Computed values

Sr2PbSnO6 (space group P21/c) by HSE06 → calculated smallest valence-to-conduction band gap at the same k-point 2.383 eV
SrSn5Te6 (space group C2/m) by HSE06 → calculated smallest valence-to-conduction band gap at the same k-point 0.760 eV, m_h* (harmonic average over directions) 0.118 mₑ
In2Ga2Se3Te (space group Pm), 2D sheet, 2 layers by HSE06+D3 → calculated smallest valence-to-conduction band gap at the same k-point 1.628 eV
CdZn3S2Te2 (11-20) surface (space group P3m1), 6.2 Å film by HSE06 → calculated smallest valence-to-conduction band gap at the same k-point 2.723 eV